Simulation summary

| Formula | Symmetry | Case | Method | Remark | Result |
|---|---|---|---|---|---|
| low-density a-InGaZnO4 model with ρ = 5.24 g·cm⁻³ | - | In atom (bonded to 5 O and 1 H; to 6 O without the defect; 1.99 Å from the defect) at an O vacancy holding one H (charge -1; as H on metal; the missing O was bonded to 2 In and 2 Zn; nearest metals Zn at 2.1 Å, In at 2.2 Å, In at 2.3 Å, Zn at 2.3 Å and Ga at 3.4 Å) | DFT-r2SCAN | not checked against measurements; a learned potential made the glass; it may ionize in a larger cell; metals trap two of the electrons, and in HSE06 such forms are almost never as stable as charge +1; without the cell's charged background, about 0.2 eV higher per unit of positive charge; with the core hole its sign may differ | initial-state contribution to the In 1s binding energy shift from the average over In atoms in the defect-free film 0.33 eV; initial-state In 1s core-level binding energy shift relative to the same atom in the defect-free structure 0.21 eV |
| gaseous SnH2Cl | - | name: chlorodihydridotin | ωB97M-V without VV10//ωB97X-D3(BJ) | - | dipole moment 2.45 D |
| interstitial oxygen in amorphous indium zinc oxide (In:Zn = 1:2) | - | at a site where it rests at charge 0 as a peroxide ion, with O bonded to Zn at 2.04 Å, Zn at 2.05 Å, Zn at 2.11 Å, and O bonded to Zn at 2.01 Å, Zn at 2.02 Å, Fermi level at the conduction band minimum, against ½O2 | DFT-r2SCAN | a learned potential made the glass; not checked against measurements, and a related check on crystals missed; one site in one model | formation energy of the defect in the 0 charge state 0.29 eV |
| TiN(111), with a full layer of O in the places of the next N | - | band of the symmetric Ti-O stretch of O bonded to three Ti (mixed with the motion of the slab's own bonds; the 2nd highest in wavenumber of 3 such; 11 modes per cell), in-plane cell area of 0.9 nm² | rev-vdW-DF2 | not checked against measurements; an idealized termination | infrared intensity per cell for polarization perpendicular to the surface 0.0 km/mol |
| reaction Ru(acac)2(CO)2(g) + 6 HCOOH(g) → Ru(s) + 18 CO(g) + 13 H2(g) | - | acac: acetylacetonate | optB88-vdW//rev-vdW-DF2 | this method missed its lab check, putting depositions too far uphill | electronic energy of reaction 22.15 eV; reaction Gibbs energy at 200 °C with all gaseous species at partial pressures of 1 bar 2.41 eV; reaction Gibbs energy at 300 °C with all gaseous species at partial pressures of 1 bar -0.95 eV; reaction Gibbs energy at 400 °C with all gaseous species at partial pressures of 1 bar -4.31 eV |
| gas-phase formation of Si2H6 and HCl from SiH3Cl and SiH4 by silylation | - | - | ωB97M-V//ωB97X-D3(BJ) | - | κ_Eck at 100 °C for the highest-lying TS 2; κ_Eck at 200 °C for the highest-lying TS 1.5; κ_Eck at 300 °C for the highest-lying TS 1.3; κ_Eck at 400 °C for the highest-lying TS 1.2 |
| free-standing (011) slab of polar orthorhombic (Pca21) HfO2 with 8 cation layers | - | polar axis [001], adsorbates: F⁻ (positive face) and H⁺ (negative face), 1 each per 37 Å² | r2SCAN+rVV10 | not checked against measurements; rough, as the bare film leaves this phase | ΔE per surface charge pair added by HF uptake, vs. the bare slab (negative if favorable) -2.069 eV |
| α-Al2O3 | R-3c | Ge on Al's site next to interstitial H, charge -1, spin 1/2, about C3 symmetry, nucleus: Al with 6 O at 1.80 to 1.99 Å, 3.83 Å from the atom with the most spin, mean of 3 alike | DFT-HSE06 | - | ²⁷Al quadrupolar coupling constant -4.72 MHz; EFG asymmetry parameter η 0.62; N↑ − N↓ in the atom's Voronoi cell 0.002 electrons; net p-electron spin within the atom's projector augmented-wave sphere 0.001 electrons; d-orbital spin population in the atom's PAW sphere 0.001 electrons |